Simulation summary

Re(0001) whose terrace holds 3.8 F atoms per nm², etch step *ReF3 + *F → ReF4(g) (the Re is an adatom, and takes F from the terrace), periodic surface cell, 1.05 nm² in area
functional: RPBE//r2SCAN+rVV10
remark: not checked against measurements; a structure isn't fully relaxed; the path was followed in a higher electronic state
Ea from an intermediate: 0.61 eV
reverse activation barrier relative to the adsorbed products: 0.45 eV

amorphous SiO2 with 4.1 OH per nm², reaction O-H* + Hf(MeCp)2Me2 → O-Hf(MeCp)Me2* + MeCpH (Hf(MeCp)2Me2 = dimethylbis(methylcyclopentadienyl)hafnium), 1.45 nm² cell
functional: optB88-vdW//r2SCAN+rVV10
remark: r2SCAN+rVV10 missed its lab check on barriers; one patch of a glass that a learned potential made; the saddle may be that of another motion; the slab has a lower form
reaction barrier from the adsorbed state: 1.22 eV
ΔE‡ relative to the separated reactants: -0.08 eV